Calculated properties

TiW (space group I4/mmm) by HSE06 hybrid DFT -> computed band-gap energy 0.00 eV
Na2Au2Ba2Te3Se (space group P1, #1) by r2SCAN meta-GGA -> computed band-gap energy 2.15 eV
BaMgZrSe4 (space group P4/nbm, #125) by DSH -> computed band-gap energy 4.08 eV
Pb5S4Te (space group P3m1, #156) by CAM-B3LYP -> computed band-gap energy 3.77 eV
SrPt2ZnCd (space group I-4m2) by optPBE-vdW -> computed band-gap energy 0.00 eV
tetragonal perovskite PbTiO3 by N12-SX -> computed band-gap energy 3.25 eV
Rb3BAs2 (space group C2/c, #15), shear strain of +1.8% between the [001] and [010] directions by B3PW91 -> computed band-gap energy 2.50 eV
Ge2SiC (space group Pmm2) by HSE06 hybrid DFT -> computed band-gap energy 0.00 eV